[hybrid DFT (HSE06)] alpha-BaHf(PO4)2(101) surface, top layer O, then O and 2 O, from the bulk band edges: ionization potential = 8.65 eV
[DFT (r2SCAN)] Co4SnS8 (F-43m), (100) surface, ending in 2 S over 2 Co, from the bulk band edges: ionization potential = 5.92 eV
[r2SCAN+rVV10] MgCd3Te4 (Amm2), (010) surface, ending in Cd2Te2 over MgCdTe2, from the bulk band edges: ionization potential = 5.70 eV
[DFT (r2SCAN)] Sr2Cu2ZrSe5(10-1) surface (C2/m), top layer Cu, then Se, from the bulk band edges: ionization potential = 4.81 eV
[hybrid DFT (HSE06)] CsBrF (I4/mmm), (110) surface, ending in CsBrF over CsBrF, from the bulk band edges: ionization potential = 6.59 eV
[hybrid DFT (HSE06)] MgPdF6(0001) surface (R-3), top layer a half-occupied layer of Mg, then 3 F, from the bulk band edges: ionization potential = 11.91 eV
[hybrid DFT (HSE06)] LuCu2O4(101) surface (I41/a), top layer O, then LuO, from the bulk band edges: ionization potential = 6.53 eV
[hybrid DFT (HSE06)] SrCuSF(101) surface (P4/nmm), top layer Sr, then CuF, from the bulk band edges: ionization potential = 3.01 eV
[r2SCAN+rVV10] Cd2Sn2SbP3 (C2), (100) surface, ending in half a plane of P over Cd, from the bulk band edges: ionization potential = 5.20 eV
[DFT (r2SCAN)] NaAgF4(112) surface (I4/mcm), top layer F, then 2 F, from the bulk band edges: ionization potential = 9.16 eV
[hybrid DFT (HSE06)] DyNiBi (F-43m), (111) surface, ending in Bi over Ni, from the bulk band edges (remark: 4f levels left out): ionization potential = 4.74 eV
[hybrid DFT (HSE06)] CdZnSe2(010) surface (Pmn21), top layer CdSe, then CdSe, from the bulk band edges: ionization potential = 6.13 eV
[hybrid DFT (HSE06)] Ba2Sc2O5(010) surface (Pbam), top layer O, then BaSc, from the bulk band edges: ionization potential = 4.53 eV
[hybrid DFT (HSE06)] TiSnO4(110) surface (I41md), top layer 2 O, then TiSn, from the bulk band edges: ionization potential = 8.70 eV
[hybrid DFT (HSE06)] AgCuCdSiS4 (I-4), (112) surface, ending in S over AgCuCdSi, from the bulk band edges: ionization potential = 7.22 eV
[hybrid DFT (HSE06)] hexagonal Al4SiC4(21-30) surface, top layer Al3C2, then Al2Si2C4, from the bulk band edges: ionization potential = 4.97 eV
[hybrid DFT (HSE06)] Ag2GaBS4 (I-4), (110) surface, ending in S over AgB, from the bulk band edges: ionization potential = 6.44 eV
[DFT (r2SCAN)] BaCu2F8(20-1) surface (C2), top layer F, then F and Cu, from the bulk band edges: ionization potential = 8.84 eV
[hybrid DFT (HSE06)] alpha-barium dichromate(010) surface, top layer 2 O, then 4 O, 2 O and 2 Cr, from the bulk band edges: ionization potential = 9.63 eV
[hybrid DFT (HSE06)] KPrS2(0001) surface (R-3m), top layer a half-occupied layer of K, then S, from the bulk band edges (remark: 4f levels left out): ionization potential = 2.92 eV
[hybrid DFT (HSE06)] cubic calcium titanate(210) surface (Pm-3m), top layer TiO2, then CaO, from the bulk band edges: ionization potential = 6.64 eV
[hybrid DFT (HSE06)] CdSb-type zinc monoantimonide(010) surface, top layer Zn, then Sb, from the bulk band edges: ionization potential = 4.55 eV
[r2SCAN+rVV10] Cd3Te2Se(010) surface (Cc), top layer Cd, then Te, from the bulk band edges: ionization potential = 5.62 eV
[hybrid DFT (HSE06)] orthorhombic ruthenium ditelluride(110) surface, top layer Te, then Te and 2 Ru, from the bulk band edges: ionization potential = 5.06 eV
[DFT (r2SCAN)] Cu2BeSiS4(001) surface (I-42m), top layer a half-occupied layer of Cu, then 2 S, from the bulk band edges: ionization potential = 4.46 eV
[hybrid DFT (HSE06)] Ti3Sn7O20(010) surface (Cmmm), top layer 5 O, then Ti3Sn7O10, from the bulk band edges: ionization potential = 8.66 eV
[hybrid DFT (HSE06)] ZnIrF6 (R-3), (0001) surface, ending in half a plane of Zn over 3 F, from the bulk band edges: ionization potential = 10.02 eV
[hybrid DFT (HSE06)] BeGeAsP(110) surface (I212121), top layer As, then BeGe, from the bulk band edges: ionization potential = 5.50 eV
[hybrid DFT (HSE06)] Ca4Ru2O9(10-1) surface (P21/c), top layer CaO0.5 (out of Ca3O), then a half-occupied layer of O, 3 O, CaRu2, 3 O, O and Ca3O, from the bulk band edges: ionization potential = 5.29 eV
[hybrid DFT (HSE06)] VP2O7(001) surface (P21), top layer O (out of PO2), then PO (out of PO2) and O, from the bulk band edges: ionization potential = 10.32 eV
[hybrid DFT (HSE06)] Ba2PtO3 (Immm), (110) surface, ending in half a plane of O over Ba2PtO2, from the bulk band edges: ionization potential = 4.07 eV
[DFT (r2SCAN)] double perovskite Sr2CaTeO6(001) surface, top layer O, then 2 Sr, from the bulk band edges: ionization potential = 4.89 eV